Calculated properties

[r2SCAN shifted to the HSE06 gap] Sr2Hf7O16 in R-3: onset of direct absorption at 1 per μm = 6.38 eV, calculated onset above band gap = 0.24 eV, onset of direct absorption at 10 per μm = 6.56 eV, direct absorption at 589 nm = 0.00 per μm, efficiency of an ideal solar cell 0.5 μm thick by direct absorption = 0.0 %
[r2SCAN+rVV10 shifted to the HSE06 gap] Li2AgI3 in Cc: onset of direct absorption at 1 per μm = 4.20 eV, calculated onset above band gap = 0.07 eV, onset of direct absorption at 10 per μm = 4.88 eV, direct absorption at 589 nm = 0.00 per μm, efficiency of an ideal solar cell 0.5 μm thick by direct absorption = 0.0 %
[r2SCAN shifted to the HSE06 gap] SrPb2HgF8 in Pmmm: onset of direct absorption at 1 per μm = 4.40 eV, calculated onset above band gap = 0.44 eV, onset of direct absorption at 10 per μm = 4.70 eV, direct absorption at 589 nm = 0.00 per μm, efficiency of an ideal solar cell 0.5 μm thick by direct absorption = 0.0 %
[r2SCAN shifted to the HSE06 gap] Tl2CdCl2F2 in I4/mmm: onset of direct absorption at 1 per μm = 4.46 eV, calculated onset above band gap = 0.72 eV, onset of direct absorption at 10 per μm = 4.62 eV, direct absorption at 589 nm = 0.00 per μm, efficiency of an ideal solar cell 0.5 μm thick by direct absorption = 0.0 %
[r2SCAN shifted to the HSE06 gap] BaSm2ZnO5 in Pnma (remark: 4f levels left out): onset of direct absorption at 1 per μm = 5.17 eV, calculated onset above band gap = 0.62 eV, onset of direct absorption at 10 per μm = 5.77 eV, direct absorption at 589 nm = 0.00 per μm, efficiency of an ideal solar cell 0.5 μm thick by direct absorption = 0.0 %
[r2SCAN+rVV10 shifted to the HSE06 gap] BaSe2S in Cc: onset of direct absorption at 1 per μm = 2.96 eV, calculated onset above band gap = 0.40 eV, onset of direct absorption at 10 per μm = 3.24 eV, direct absorption at 589 nm = 0.00 per μm, efficiency of an ideal solar cell 0.5 μm thick by direct absorption = 4.3 %
[r2SCAN shifted to the HSE06 gap] LaVO2(IO3)4·H2O in P2_1: onset of direct absorption at 1 per μm = 4.35 eV, calculated onset above band gap = 0.05 eV, onset of direct absorption at 10 per μm = 4.77 eV, direct absorption at 589 nm = 0.00 per μm, efficiency of an ideal solar cell 0.5 μm thick by direct absorption = 0.0 %
[r2SCAN+rVV10 shifted to the HSE06 gap] Cs2RuO3 in P-62c: onset of direct absorption at 1 per μm = 3.43 eV, calculated onset above band gap = 0.00 eV, onset of direct absorption at 10 per μm = 3.43 eV, direct absorption at 589 nm = 0.00 per μm, efficiency of an ideal solar cell 0.5 μm thick by direct absorption = 0.4 %
[r2SCAN shifted to the HSE06 gap] RbAgH2 in I-42d: onset of direct absorption at 1 per μm = 3.80 eV, calculated onset above band gap = 0.43 eV, onset of direct absorption at 10 per μm = 4.16 eV, direct absorption at 589 nm = 0.00 per μm, efficiency of an ideal solar cell 0.5 μm thick by direct absorption = 0.3 %
[r2SCAN+rVV10 shifted to the HSE06 gap] SrAg2PbCl6 in R-3: onset of direct absorption at 1 per μm = 4.84 eV, calculated onset above band gap = 0.33 eV, onset of direct absorption at 10 per μm = 4.90 eV, direct absorption at 589 nm = 0.00 per μm, efficiency of an ideal solar cell 0.5 μm thick by direct absorption = 0.0 %
[r2SCAN+rVV10 shifted to the HSE06 gap] Na(H3PO4)(HSO4) in P21: onset of direct absorption at 1 per μm = 9.03 eV, calculated onset above band gap = 1.18 eV, onset of direct absorption at 10 per μm = 9.79 eV, direct absorption at 589 nm = 0.00 per μm, efficiency of an ideal solar cell 0.5 μm thick by direct absorption = 0.0 %
[r2SCAN shifted to the HSE06 gap] CsSnSbF6 in P3: onset of direct absorption at 1 per μm = 5.88 eV, calculated onset above band gap = 0.56 eV, onset of direct absorption at 10 per μm = 5.93 eV, direct absorption at 589 nm = 0.00 per μm, efficiency of an ideal solar cell 0.5 μm thick by direct absorption = 0.0 %